Computed values

* 4H-SiC (space group P63mc), started as P63mc: MEAM (force field) energy relative to the R3m structure 2.19 meV/atom
* 6H-ZnS (space group P63mc), started as P63mc: PW91+U (remark: doubtful: it includes the strain energy of another functional's geometry) energy relative to the R3m structure -0.30 meV/atom